Simulation summary

| Formula | Space group | Case | Theory | Remark | Result |
|---|---|---|---|---|---|
| cobalt metaphosphate (CoP₂O₆) | P-31m, #162 | on the lattice of CoAs2O6 | PET-OMat-S (machine-learned potential) | without LO-TO splitting | top zone-centre optical mode 760 1/cm |
| Mg₂LiNS | P4/mmm, #123 | - | DFT-PBEsol | - | lowest ω_opt(Γ) (< 0 if imaginary) 88.14 1/cm; strong-absorption edge at α = 10 × 10⁴ cm⁻¹ 3.150 eV; reflectivity R(λ = 589 nm) 22.68 %; n at 589 nm 2.818; optical extinction coefficient at a wavelength of 589 nm 0.009; n at 193 nm 2.321 |
| Ga₂AgZr | P4/mmm, #123 | - | DFT-PBEsol | - | calculated VBM–CBM gap 0.0 eV |
| Ta₂SrBa₃O₉ | P-3m1, #164 | - | HISS | without LO-TO splitting | top zone-centre optical mode 874 1/cm |
| ThBaRb₂Te₄ | P2/m, #10 | - | PET-OMat-S+D3(BJ) (machine-learned potential) | without LO-TO splitting | top zone-centre optical mode 135 1/cm |
| CdSc₂Si₂ | P4/mbm, #127 | - | hybrid DFT (HSE06) | - | E_form -0.7 eV per atom |
| NiYGe₂ | R-3m, #166 | - | DFT-PBEsol | - | electron-phonon resistivity at 300 K 17 μΩ·cm |
| In₂Pt₂CdMg | P-4m2, #115 | - | DFT (r2SCAN) | - | average volume per atom 21 Å³ per atom |